Calculated properties

w-AlN, Y_Al–Nᵢ, charge +1, spin 1, about C1 symmetry, nucleus: N with 1 N at 1.25 Å, 2 Al at 1.88 to 1.95 Å and 1 Y at 2.39 Å, part of the defect, 1.25 Å from the atom with the most spin
functional: HSE06
spin-up minus spin-down p occupation in the atom's PAW sphere: 0.445 electrons

monoclinic HfO₂, Lu_Hf–Ti_Hf, charge +2, spin 3/2, about C1 symmetry, nucleus: O with 2 Hf at 2.17 to 2.19 Å, 1 Ti at 2.21 Å and 2 O at 2.47 to 2.48 Å, 2.47 Å from the atom with the most spin
functional: HSE06
spin-up minus spin-down p occupation in the atom's PAW sphere: 0.647 electrons

rock-salt MgO, Ga_Mg–Vac_Mg, charge 0, spin 1/2, about Cs symmetry, nucleus: O with 5 Mg at 2.00 to 2.05 Å, 3.05 Å from the atom with the most spin
functional: HSE06
remark: HSE06, which gave the structure, may spread the hole too far
spin-up minus spin-down p occupation in the atom's PAW sphere: 0.031 electrons

rutile GeO2 (P42/mnm), Fe on Ge's site, charge -1, spin 5/2, about D2h symmetry, nucleus: O with 2 Ge at 1.83 Å and 1 Fe at 1.99 Å, 1.99 Å from the atom with the most spin, mean of 2 alike
functional: HSE06
spin-up minus spin-down p occupation in the atom's PAW sphere: 0.062 electrons

BN (F-43m), Si on B's site next to a vacancy of N, charge +1, spin 1/2, about Cs symmetry, nucleus: N with 3 B at 1.55 to 1.58 Å and 1 Si at 1.81 Å, 2.97 Å from the atom with the most spin, mean of 2 alike
functional: HSE06
spin-up minus spin-down p occupation in the atom's PAW sphere: 0.015 electrons